Relaxed structures from a DFT study of atomic H adsorbed on Al-terminated θ-CuAl2(001) precovered with 2.2 Me-amd per nm²

They can include metastable forms and reference structures, such as a clean host or a free molecule. Learned potentials proposed many of the starting structures, and made any amorphous part.

A slab (Al80C16Cu30H37N8), relaxed in rev-vdW-DF2 with the first 60 atoms held:
171
Lattice="13.5152 0 0 0 13.5152 0 0 0 25" pbc="T T F"
Al 2.275 0.068 6
Al 5.474 0.428 6
Al 13.447 2.275 6
Al 3.131 2.635 6
Al 7.681 2.771 6
Al 10.88 3.131 6
Al 5.338 4.978 6
Al 8.537 5.338 6
Al 13.087 5.474 6
Al 2.771 5.834 6
Al 10.744 7.681 6
Al 0.428 8.041 6
Al 4.978 8.177 6
Al 8.177 8.537 6
Al 2.635 10.384 6
Al 5.834 10.744 6
Al 10.384 10.88 6
Al 0.068 11.24 6
Al 8.041 13.087 6
Al 11.24 13.447 6
Cu 0 0 7.218
Cu 9.461 1.352 7.218
Cu 5.406 2.703 7.218
Cu 1.352 4.055 7.218
Cu 10.812 5.406 7.218
Cu 6.758 6.758 7.218
Cu 2.703 8.109 7.218
Cu 12.164 9.461 7.218
Cu 8.109 10.812 7.218
Cu 4.055 12.164 7.218
Al 3.987 0.924 8.435
Al 7.186 1.284 8.435
Al 11.736 1.419 8.435
Al 1.419 1.779 8.435
Al 9.393 3.627 8.435
Al 12.591 3.987 8.435
Al 3.627 4.122 8.435
Al 6.826 4.482 8.435
Al 1.284 6.33 8.435
Al 4.482 6.69 8.435
Al 9.033 6.826 8.435
Al 12.232 7.186 8.435
Al 6.69 9.033 8.435
Al 9.889 9.393 8.435
Al 0.924 9.529 8.435
Al 4.122 9.889 8.435
Al 12.096 11.736 8.435
Al 1.779 12.096 8.435
Al 6.33 12.232 8.435
Al 9.529 12.591 8.435
Cu 0 0 9.653
Cu 9.461 1.352 9.653
Cu 5.406 2.703 9.653
Cu 1.352 4.055 9.653
Cu 10.812 5.406 9.653
Cu 6.758 6.758 9.653
Cu 2.703 8.109 9.653
Cu 12.164 9.461 9.653
Cu 8.109 10.812 9.653
Cu 4.055 12.164 9.653
Al 2.297 0.099 10.743
Al 7.946 13.108 10.729
Al 13.435 2.29 10.807
Al 3.151 2.627 10.81
Al 7.705 2.814 10.839
Al 10.881 3.145 10.823
Al 2.832 5.809 10.777
Al 10.679 7.688 10.755
Al 0.415 8.055 10.81
Al 4.984 8.211 10.769
Al 8.141 8.534 10.841
Al 5.824 10.755 10.842
Al 0.098 11.222 10.838
Al 11.252 13.413 10.812
Al 5.43 0.444 10.864
Al 5.396 4.96 10.888
Al 8.537 5.34 10.88
Al 13.083 5.479 10.858
Al 2.609 10.399 10.891
Al 10.372 10.88 10.851
Cu 2.686 8.1 12.046
Cu 9.505 1.358 12.126
Cu 10.804 5.426 12.142
Cu 6.766 6.747 12.132
Cu 12.114 9.47 12.06
Cu 4.077 12.136 12.125
Cu 0.021 13.507 12.11
Cu 5.427 2.703 12.211
Cu 1.315 4.038 12.183
Cu 8.059 10.795 12.192
Al 7.208 1.109 12.98
Al 11.851 1.566 12.955
Al 1.72 1.707 13.002
Al 1.236 6.376 13.017
Al 6.362 9.057 13.037
Al 9.811 9.137 13.003
Al 9.592 12.56 12.954
Al 3.648 4.255 13.051
Al 4.471 6.766 13.107
Al 12.22 7.234 13.054
Al 7.021 4.449 13.209
Al 1.915 12.417 13.184
Al 12.588 4.121 13.337
Al 3.816 9.933 13.326
Al 12.453 11.614 13.261
Al 6.269 12.124 13.34
Al 4.27 0.741 13.443
Al 9.721 3.554 13.369
Al 8.942 6.638 13.367
Al 0.827 9.239 13.383
H 10.94 12.133 14.055
N 2.322 9.958 14.648
N 0.055 10.718 14.614
C 1.474 11.193 14.813
N 6.892 4.784 15.148
H 5.592 3.168 15.219
H 8.503 2.132 15.319
N 10.209 3.345 15.273
N 12.37 4.251 15.279
N 8.673 6.294 15.27
H 7.571 10.693 15.311
N 6.034 12.111 15.286
N 4.588 0.442 15.372
H 0.862 4.828 15.378
H 11.864 9.826 15.456
H 3.47 2.2 15.588
H 10.555 7.154 15.569
H 3.122 8.236 15.555
C 7.66 5.631 15.845
C 12.806 10.285 15.805
C 11.296 3.781 15.93
C 5.909 3.989 15.876
C 2.633 9.176 15.865
C 9.234 2.553 16.027
C 6.886 11.174 16.025
C 5.294 12.986 15.979
H 5.004 4.57 16.137
C 0.018 4.668 16.064
C 9.636 6.966 16.146
C 1.694 11.932 16.123
H 1.079 12.847 16.149
C 3.86 1.391 16.223
H 2.75 12.23 16.201
H 13.333 9.534 16.413
H 9.277 7.948 16.507
H 1.74 8.906 16.451
H 3.335 9.714 16.529
H 6.303 10.371 16.511
H 12.544 11.139 16.455
H 9.706 1.705 16.552
H 13.358 5.622 16.596
H 2.987 0.93 16.717
H 8.666 3.152 16.761
H 6.326 3.543 16.796
H 0.329 3.904 16.796
H 7.502 11.681 16.788
H 4.504 1.842 16.995
H 9.908 6.343 17.014
H 1.444 11.329 17.014
C 7.365 5.853 17.313
C 11.34 3.683 17.437
H 6.286 5.794 17.501
C 5.273 12.895 17.488
H 7.717 6.838 17.638
H 11.855 2.757 17.749
H 5.441 11.868 17.83
H 6.069 0.01 17.923
H 10.337 3.667 17.874
H 11.892 4.524 17.873
H 4.319 13.24 17.901
H 7.852 5.097 17.952

A slab (Al80C16Cu30H37N8), relaxed in rev-vdW-DF2 with the first 60 atoms held:
171
Lattice="13.5152 0 0 0 13.5152 0 0 0 25" pbc="T T F"
Al 2.275 0.068 6
Al 5.474 0.428 6
Al 13.447 2.275 6
Al 3.131 2.635 6
Al 7.681 2.771 6
Al 10.88 3.131 6
Al 5.338 4.978 6
Al 8.537 5.338 6
Al 13.087 5.474 6
Al 2.771 5.834 6
Al 10.744 7.681 6
Al 0.428 8.041 6
Al 4.978 8.177 6
Al 8.177 8.537 6
Al 2.635 10.384 6
Al 5.834 10.744 6
Al 10.384 10.88 6
Al 0.068 11.24 6
Al 8.041 13.087 6
Al 11.24 13.447 6
Cu 0 0 7.218
Cu 9.461 1.352 7.218
Cu 5.406 2.703 7.218
Cu 1.352 4.055 7.218
Cu 10.812 5.406 7.218
Cu 6.758 6.758 7.218
Cu 2.703 8.109 7.218
Cu 12.164 9.461 7.218
Cu 8.109 10.812 7.218
Cu 4.055 12.164 7.218
Al 3.987 0.924 8.435
Al 7.186 1.284 8.435
Al 11.736 1.419 8.435
Al 1.419 1.779 8.435
Al 9.393 3.627 8.435
Al 12.591 3.987 8.435
Al 3.627 4.122 8.435
Al 6.826 4.482 8.435
Al 1.284 6.33 8.435
Al 4.482 6.69 8.435
Al 9.033 6.826 8.435
Al 12.232 7.186 8.435
Al 6.69 9.033 8.435
Al 9.889 9.393 8.435
Al 0.924 9.529 8.435
Al 4.122 9.889 8.435
Al 12.096 11.736 8.435
Al 1.779 12.096 8.435
Al 6.33 12.232 8.435
Al 9.529 12.591 8.435
Cu 0 0 9.653
Cu 9.461 1.352 9.653
Cu 5.406 2.703 9.653
Cu 1.352 4.055 9.653
Cu 10.812 5.406 9.653
Cu 6.758 6.758 9.653
Cu 2.703 8.109 9.653
Cu 12.164 9.461 9.653
Cu 8.109 10.812 9.653
Cu 4.055 12.164 9.653
Al 2.27 0.103 10.775
Al 5.452 0.419 10.831
Al 3.129 2.637 10.826
Al 7.672 2.751 10.834
Al 10.894 3.105 10.838
Al 5.317 4.965 10.833
Al 8.534 5.284 10.768
Al 13.114 5.483 10.774
Al 2.771 5.83 10.847
Al 10.73 7.686 10.83
Al 0.44 8.018 10.791
Al 4.998 8.207 10.821
Al 8.17 8.54 10.827
Al 10.367 10.873 10.828
Al 0.107 11.237 10.795
Al 7.985 13.091 10.773
Al 11.221 13.453 10.828
Al 13.45 2.271 10.857
Al 2.674 10.369 10.886
Al 5.827 10.726 10.862
Cu 9.435 1.364 12.117
Cu 1.382 4.02 12.112
Cu 10.825 5.377 12.12
Cu 6.774 6.734 12.109
Cu 8.072 10.796 12.136
Cu 4.063 12.134 12.129
Cu 13.465 0.061 12.162
Cu 5.381 2.702 12.172
Cu 2.713 8.112 12.19
Cu 12.117 9.418 12.162
Al 3.728 0.948 12.988
Al 7.102 1.038 13.024
Al 12.594 3.905 12.994
Al 7.078 4.389 13.031
Al 4.487 6.56 12.995
Al 9.096 6.883 12.953
Al 12.541 7.066 12.994
Al 0.92 9.639 13.031
Al 11.984 11.753 12.973
Al 9.484 12.595 13.049
Al 1.757 12.149 13.094
Al 4.292 9.836 13.219
Al 11.625 1.357 13.32
Al 3.584 4.03 13.31
Al 9.865 9.472 13.291
Al 9.627 3.506 13.389
Al 1.558 6.133 13.422
Al 6.978 8.917 13.364
Al 6.226 12.019 13.372
Al 1.182 1.851 13.471
H 0.865 2.026 15.068
N 3.296 3.948 15.234
H 2.806 8.568 15.229
N 9.68 9.538 15.24
N 4.147 10.158 15.158
N 11.329 1.335 15.253
H 4.898 2.61 15.326
N 10.064 3.307 15.291
N 1.778 5.734 15.336
H 5.757 7.517 15.325
N 7.498 8.679 15.261
H 11.697 10.086 15.306
N 5.95 11.647 15.274
H 12.661 13.239 15.335
H 9.349 5.269 15.42
H 0.652 7.475 15.628
H 7.842 12.491 15.563
C 10.676 2.292 15.923
C 2.427 4.707 15.913
C 8.611 9.07 15.902
C 3.152 9.375 15.889
C 4.933 10.99 15.854
C 12.038 0.312 16.024
C 4.072 2.947 15.97
C 6.515 7.905 16.024
C 10.877 9.881 16.01
C 9.586 4.434 16.098
H 3.464 2.06 16.225
C 0.958 6.588 16.202
H 2.267 9.975 16.17
C 6.933 12.29 16.151
H 0.025 6.091 16.528
H 6.971 7.035 16.527
H 11.343 13.127 16.523
H 6.586 13.264 16.545
H 10.734 10.788 16.624
H 8.661 4.198 16.655
H 11.206 9.057 16.668
H 12.715 0.753 16.774
H 10.353 4.791 16.807
H 5.981 8.511 16.777
H 3.57 8.907 16.798
H 4.515 3.36 16.892
H 7.217 11.642 16.997
H 1.509 6.93 17.094
C 4.66 11.2 17.327
C 10.655 2.239 17.433
C 2.179 4.404 17.373
C 8.693 8.914 17.404
H 3.583 11.154 17.528
H 2.31 3.336 17.575
H 1.162 4.683 17.666
H 9.171 7.954 17.665
H 5.031 12.175 17.661
H 10.599 1.203 17.788
H 11.579 2.676 17.85
H 9.805 2.79 17.847
H 7.702 8.927 17.869
H 9.296 9.711 17.855
H 2.878 4.961 18.021
H 5.142 10.427 17.95

A slab (Al80C16Cu30H37N8), relaxed in rev-vdW-DF2 with the first 60 atoms held:
171
Lattice="13.5152 0 0 0 13.5152 0 0 0 25" pbc="T T F"
Al 2.275 0.068 6
Al 5.474 0.428 6
Al 13.447 2.275 6
Al 3.131 2.635 6
Al 7.681 2.771 6
Al 10.88 3.131 6
Al 5.338 4.978 6
Al 8.537 5.338 6
Al 13.087 5.474 6
Al 2.771 5.834 6
Al 10.744 7.681 6
Al 0.428 8.041 6
Al 4.978 8.177 6
Al 8.177 8.537 6
Al 2.635 10.384 6
Al 5.834 10.744 6
Al 10.384 10.88 6
Al 0.068 11.24 6
Al 8.041 13.087 6
Al 11.24 13.447 6
Cu 0 0 7.218
Cu 9.461 1.352 7.218
Cu 5.406 2.703 7.218
Cu 1.352 4.055 7.218
Cu 10.812 5.406 7.218
Cu 6.758 6.758 7.218
Cu 2.703 8.109 7.218
Cu 12.164 9.461 7.218
Cu 8.109 10.812 7.218
Cu 4.055 12.164 7.218
Al 3.987 0.924 8.435
Al 7.186 1.284 8.435
Al 11.736 1.419 8.435
Al 1.419 1.779 8.435
Al 9.393 3.627 8.435
Al 12.591 3.987 8.435
Al 3.627 4.122 8.435
Al 6.826 4.482 8.435
Al 1.284 6.33 8.435
Al 4.482 6.69 8.435
Al 9.033 6.826 8.435
Al 12.232 7.186 8.435
Al 6.69 9.033 8.435
Al 9.889 9.393 8.435
Al 0.924 9.529 8.435
Al 4.122 9.889 8.435
Al 12.096 11.736 8.435
Al 1.779 12.096 8.435
Al 6.33 12.232 8.435
Al 9.529 12.591 8.435
Cu 0 0 9.653
Cu 9.461 1.352 9.653
Cu 5.406 2.703 9.653
Cu 1.352 4.055 9.653
Cu 10.812 5.406 9.653
Cu 6.758 6.758 9.653
Cu 2.703 8.109 9.653
Cu 12.164 9.461 9.653
Cu 8.109 10.812 9.653
Cu 4.055 12.164 9.653
Al 2.272 0.049 10.837
Al 13.443 2.261 10.822
Al 3.13 2.588 10.774
Al 7.703 2.767 10.791
Al 10.885 3.131 10.832
Al 5.323 4.98 10.821
Al 8.549 5.298 10.784
Al 13.106 5.496 10.832
Al 2.756 5.838 10.816
Al 10.772 7.667 10.84
Al 4.949 8.161 10.831
Al 8.209 8.525 10.786
Al 2.594 10.379 10.789
Al 5.805 10.74 10.829
Al 10.391 10.919 10.792
Al 0.078 11.223 10.804
Al 7.991 13.102 10.781
Al 11.252 13.46 10.849
Al 5.455 0.415 10.862
Al 0.424 8.017 10.878
Cu 9.497 1.343 12.098
Cu 5.437 2.662 12.129
Cu 1.381 4.045 12.121
Cu 12.169 9.423 12.117
Cu 8.033 10.844 12.133
Cu 4.035 12.172 12.123
Cu 13.504 0.013 12.168
Cu 10.842 5.41 12.201
Cu 6.722 6.706 12.153
Cu 2.656 8.085 12.157
Al 7.22 1.168 13.017
Al 1.686 1.692 13.032
Al 12.597 3.802 12.965
Al 3.731 4.183 12.958
Al 7.135 4.358 13
Al 9.027 6.912 13.011
Al 6.571 9.039 12.975
Al 12.02 11.713 13.045
Al 1.707 11.877 13.039
Al 9.839 9.419 13.059
Al 4.079 9.892 13.06
Al 9.509 12.571 13.083
Al 11.683 1.314 13.318
Al 4.514 6.777 13.317
Al 12.098 7.275 13.343
Al 6.245 12.176 13.313
Al 4.22 0.795 13.397
Al 9.675 3.435 13.429
Al 1.755 6.169 13.417
Al 0.805 9.373 13.354
H 0.118 6.536 13.709
N 4.647 0.564 15.3
N 11.433 1.268 15.255
N 2.187 6.018 15.324
N 4.384 6.82 15.276
H 6.412 7.327 15.304
N 12.039 7.696 15.264
N 0.532 8.912 15.254
H 7.377 10.601 15.325
N 5.967 12.143 15.251
H 13.08 13.497 15.315
N 9.905 3.047 15.352
H 0.372 4.972 15.399
H 10.465 6.346 15.445
H 3.885 2.506 15.457
H 2.547 9.431 15.476
H 8.716 4.749 15.614
C 10.597 2.057 15.942
C 12.967 8.427 15.89
C 5.271 13.068 15.925
C 12.293 0.34 15.995
C 3.319 6.366 15.953
C 5.608 7.115 16.023
C 6.706 11.135 16.013
C 4.126 1.661 16.122
C 1.141 5.339 16.095
C 10.977 7.094 16.066
C 1.63 9.416 16.086
C 9.087 3.905 16.215
H 10.214 7.825 16.389
H 1.462 10.451 16.439
H 11.741 12.966 16.354
H 6.037 10.383 16.469
H 8.192 3.384 16.603
H 1.528 4.463 16.643
H 5.938 6.264 16.645
H 3.193 1.393 16.651
H 5.498 8.004 16.671
H 0.637 6.012 16.811
H 7.331 11.583 16.804
H 12.79 0.826 16.852
H 4.868 2.018 16.856
H 11.373 6.575 16.956
H 1.822 8.764 16.954
H 9.659 4.312 17.066
C 10.436 1.837 17.429
C 3.422 6.186 17.449
C 12.783 8.726 17.363
C 5.218 12.987 17.434
H 11.719 8.861 17.594
H 10.678 0.808 17.71
H 9.407 2.046 17.747
H 3.886 5.211 17.684
H 13.315 9.639 17.652
H 5.219 11.944 17.771
H 4.322 13.475 17.83
H 2.441 6.21 17.933
H 4.05 6.962 17.902
H 6.097 13.479 17.886
H 11.098 2.508 18.003
H 13.153 7.905 18

A slab (Al80C16Cu30H37N8), relaxed in rev-vdW-DF2 with the first 60 atoms held:
171
Lattice="13.5152 0 0 0 13.5152 0 0 0 25" pbc="T T F"
Al 2.275 0.068 6
Al 5.474 0.428 6
Al 13.447 2.275 6
Al 3.131 2.635 6
Al 7.681 2.771 6
Al 10.88 3.131 6
Al 5.338 4.978 6
Al 8.537 5.338 6
Al 13.087 5.474 6
Al 2.771 5.834 6
Al 10.744 7.681 6
Al 0.428 8.041 6
Al 4.978 8.177 6
Al 8.177 8.537 6
Al 2.635 10.384 6
Al 5.834 10.744 6
Al 10.384 10.88 6
Al 0.068 11.24 6
Al 8.041 13.087 6
Al 11.24 13.447 6
Cu 0 0 7.218
Cu 9.461 1.352 7.218
Cu 5.406 2.703 7.218
Cu 1.352 4.055 7.218
Cu 10.812 5.406 7.218
Cu 6.758 6.758 7.218
Cu 2.703 8.109 7.218
Cu 12.164 9.461 7.218
Cu 8.109 10.812 7.218
Cu 4.055 12.164 7.218
Al 3.987 0.924 8.435
Al 7.186 1.284 8.435
Al 11.736 1.419 8.435
Al 1.419 1.779 8.435
Al 9.393 3.627 8.435
Al 12.591 3.987 8.435
Al 3.627 4.122 8.435
Al 6.826 4.482 8.435
Al 1.284 6.33 8.435
Al 4.482 6.69 8.435
Al 9.033 6.826 8.435
Al 12.232 7.186 8.435
Al 6.69 9.033 8.435
Al 9.889 9.393 8.435
Al 0.924 9.529 8.435
Al 4.122 9.889 8.435
Al 12.096 11.736 8.435
Al 1.779 12.096 8.435
Al 6.33 12.232 8.435
Al 9.529 12.591 8.435
Cu 0 0 9.653
Cu 9.461 1.352 9.653
Cu 5.406 2.703 9.653
Cu 1.352 4.055 9.653
Cu 10.812 5.406 9.653
Cu 6.758 6.758 9.653
Cu 2.703 8.109 9.653
Cu 12.164 9.461 9.653
Cu 8.109 10.812 9.653
Cu 4.055 12.164 9.653
Al 7.942 13.11 10.728
Al 2.292 0.067 10.793
Al 13.441 2.274 10.804
Al 3.136 2.599 10.786
Al 7.703 2.807 10.812
Al 10.881 3.139 10.814
Al 13.07 5.467 10.822
Al 2.81 5.816 10.789
Al 10.707 7.683 10.774
Al 0.4 8.041 10.829
Al 4.979 8.193 10.806
Al 8.182 8.514 10.794
Al 2.592 10.394 10.777
Al 0.057 11.229 10.837
Al 11.246 13.397 10.795
Al 5.436 0.444 10.86
Al 5.375 4.951 10.885
Al 8.533 5.318 10.861
Al 5.837 10.745 10.852
Al 10.38 10.861 10.851
Cu 9.504 1.356 12.105
Cu 10.777 5.401 12.132
Cu 6.764 6.7 12.125
Cu 2.644 8.122 12.13
Cu 12.144 9.486 12.143
Cu 4.099 12.155 12.104
Cu 0.009 13.471 12.141
Cu 5.422 2.7 12.189
Cu 1.296 4.006 12.157
Cu 8.08 10.798 12.161
Al 11.853 1.562 12.925
Al 9.584 12.567 12.912
Al 7.216 1.162 12.983
Al 1.712 1.661 13.001
Al 3.606 4.181 13.04
Al 1.165 6.334 12.971
Al 6.593 8.978 13.048
Al 9.794 9.103 13.004
Al 1.826 11.967 13.006
Al 4.448 6.675 13.085
Al 12.189 7.194 13.06
Al 4.097 9.865 13.092
Al 7.006 4.408 13.217
Al 12.577 4.136 13.322
Al 0.874 9.437 13.32
Al 6.309 12.175 13.3
Al 4.238 0.743 13.425
Al 9.7 3.53 13.367
Al 8.915 6.59 13.379
Al 12.474 11.578 13.414
H 10.828 12.145 13.992
H 5.514 3.135 15.219
N 6.851 4.728 15.159
N 6.037 12.101 15.235
N 4.503 0.36 15.344
H 8.479 2.102 15.309
N 10.209 3.282 15.268
N 12.378 4.173 15.271
N 8.646 6.224 15.282
H 1.975 7.808 15.322
N 0.636 9.414 15.268
H 7.683 10.814 15.29
N 12.896 11.389 15.317
H 0.868 4.757 15.354
H 12.25 13.378 15.438
H 3.328 2.069 15.627
H 10.533 7.08 15.568
C 11.313 3.679 15.921
C 5.86 3.938 15.885
C 7.635 5.558 15.86
C 0 10.377 15.946
C 5.196 12.879 15.926
C 9.231 2.487 16.015
C 1.367 8.396 16.025
C 6.895 11.168 15.971
C 0.051 4.524 16.051
C 12.448 12.533 16.117
C 3.683 1.21 16.214
H 4.973 4.534 16.172
C 9.628 6.869 16.158
H 6.343 10.276 16.321
H 9.694 1.613 16.507
H 0.689 7.694 16.543
H 2.779 0.69 16.584
H 9.275 7.837 16.56
H 0.393 3.695 16.695
H 13.403 5.418 16.681
H 11.512 12.327 16.668
H 8.689 3.076 16.777
H 6.28 3.463 16.79
H 2.055 8.838 16.766
H 7.388 11.647 16.834
H 13.218 12.868 16.832
H 9.92 6.217 16.999
H 4.25 1.595 17.079
C 7.366 5.754 17.336
C 11.39 3.5 17.42
C 5.027 12.642 17.41
H 6.29 5.699 17.541
C 0.018 10.348 17.457
H 11.873 2.537 17.667
H 7.732 6.729 17.676
H 5.264 11.608 17.679
H 3.998 12.851 17.726
H 0.002 9.318 17.83
H 0.936 10.824 17.846
H 10.398 3.499 17.881
H 11.987 4.292 17.887
H 12.675 10.88 17.88
H 7.857 4.98 17.951
H 5.69 13.303 17.995

A slab (Al80C16Cu30H36N8), relaxed in rev-vdW-DF2 with the first 60 atoms held:
170
Lattice="13.5152 0 0 0 13.5152 0 0 0 25" pbc="T T F"
Al 2.275 0.068 6
Al 5.474 0.428 6
Al 13.447 2.275 6
Al 3.131 2.635 6
Al 7.681 2.771 6
Al 10.88 3.131 6
Al 5.338 4.978 6
Al 8.537 5.338 6
Al 13.087 5.474 6
Al 2.771 5.834 6
Al 10.744 7.681 6
Al 0.428 8.041 6
Al 4.978 8.177 6
Al 8.177 8.537 6
Al 2.635 10.384 6
Al 5.834 10.744 6
Al 10.384 10.88 6
Al 0.068 11.24 6
Al 8.041 13.087 6
Al 11.24 13.447 6
Cu 0 0 7.218
Cu 9.461 1.352 7.218
Cu 5.406 2.703 7.218
Cu 1.352 4.055 7.218
Cu 10.812 5.406 7.218
Cu 6.758 6.758 7.218
Cu 2.703 8.109 7.218
Cu 12.164 9.461 7.218
Cu 8.109 10.812 7.218
Cu 4.055 12.164 7.218
Al 3.987 0.924 8.435
Al 7.186 1.284 8.435
Al 11.736 1.419 8.435
Al 1.419 1.779 8.435
Al 9.393 3.627 8.435
Al 12.591 3.987 8.435
Al 3.627 4.122 8.435
Al 6.826 4.482 8.435
Al 1.284 6.33 8.435
Al 4.482 6.69 8.435
Al 9.033 6.826 8.435
Al 12.232 7.186 8.435
Al 6.69 9.033 8.435
Al 9.889 9.393 8.435
Al 0.924 9.529 8.435
Al 4.122 9.889 8.435
Al 12.096 11.736 8.435
Al 1.779 12.096 8.435
Al 6.33 12.232 8.435
Al 9.529 12.591 8.435
Cu 0 0 9.653
Cu 9.461 1.352 9.653
Cu 5.406 2.703 9.653
Cu 1.352 4.055 9.653
Cu 10.812 5.406 9.653
Cu 6.758 6.758 9.653
Cu 2.703 8.109 9.653
Cu 12.164 9.461 9.653
Cu 8.109 10.812 9.653
Cu 4.055 12.164 9.653
Al 2.279 0.095 10.803
Al 5.481 0.411 10.8
Al 13.399 2.291 10.781
Al 7.677 2.752 10.836
Al 5.324 4.967 10.84
Al 8.539 5.285 10.767
Al 13.11 5.474 10.79
Al 2.783 5.838 10.84
Al 10.728 7.678 10.826
Al 0.435 8.004 10.784
Al 5.001 8.207 10.807
Al 8.175 8.537 10.826
Al 10.364 10.864 10.83
Al 0.103 11.225 10.79
Al 7.999 13.084 10.782
Al 11.212 13.441 10.827
Al 3.144 2.646 10.854
Al 10.863 3.115 10.863
Al 2.672 10.364 10.885
Al 5.83 10.722 10.863
Cu 13.449 0.026 12.137
Cu 9.438 1.355 12.124
Cu 1.397 4.056 12.101
Cu 10.837 5.363 12.132
Cu 6.787 6.734 12.103
Cu 8.071 10.789 12.138
Cu 4.065 12.117 12.128
Cu 5.394 2.714 12.172
Cu 2.715 8.115 12.181
Cu 12.107 9.409 12.158
Al 3.907 0.889 13.048
Al 7.103 1.036 13.023
Al 12.631 3.876 13.017
Al 7.094 4.395 13.03
Al 4.505 6.602 12.999
Al 9.105 6.872 12.958
Al 12.528 7.064 12.999
Al 0.901 9.594 13.035
Al 11.977 11.741 12.976
Al 1.402 1.766 13.084
Al 1.743 12.091 13.077
Al 9.481 12.588 13.063
Al 4.304 9.819 13.215
Al 11.656 1.362 13.307
Al 3.606 4.082 13.298
Al 9.861 9.463 13.293
Al 9.628 3.494 13.398
Al 1.552 6.159 13.417
Al 6.983 8.904 13.366
Al 6.226 12.018 13.372
N 11.378 1.326 15.245
N 3.34 4.011 15.234
H 2.807 8.563 15.22
N 9.681 9.524 15.244
N 4.155 10.147 15.155
H 4.991 2.731 15.293
N 10.042 3.251 15.302
N 1.801 5.78 15.339
H 5.762 7.497 15.327
N 7.501 8.661 15.265
H 11.695 10.08 15.307
N 5.961 11.631 15.273
H 12.812 13.321 15.316
H 9.261 5.185 15.473
H 0.621 7.487 15.616
H 7.861 12.46 15.558
C 10.669 2.238 15.922
C 2.495 4.787 15.923
C 8.615 9.05 15.906
C 3.159 9.365 15.884
C 4.947 10.972 15.853
C 12.129 0.325 16.005
C 4.198 3.08 15.972
C 6.521 7.882 16.026
C 10.88 9.866 16.012
C 9.502 4.334 16.13
C 6.952 12.262 16.149
C 0.976 6.629 16.205
H 2.278 9.967 16.172
H 3.648 2.186 16.318
H 6.979 7.009 16.524
H 11.471 13.075 16.454
H 8.565 4.052 16.645
H 0.072 6.106 16.571
H 10.733 10.768 16.634
H 6.614 13.235 16.551
H 11.214 9.039 16.663
H 12.744 0.778 16.801
H 4.688 3.56 16.836
H 5.988 8.483 16.785
H 3.578 8.889 16.789
H 10.232 4.687 16.878
H 7.237 11.605 16.989
H 1.538 7.015 17.072
C 4.682 11.17 17.33
C 10.6 2.14 17.429
C 2.322 4.549 17.406
C 8.702 8.88 17.406
H 3.606 11.127 17.536
H 2.561 3.516 17.675
H 1.292 4.756 17.719
H 9.177 7.914 17.656
H 5.059 12.141 17.67
H 10.613 1.094 17.755
H 9.692 2.611 17.82
H 11.466 2.64 17.897
H 7.713 8.892 17.875
H 9.31 9.669 17.863
H 5.165 10.391 17.944
H 2.983 5.21 17.994
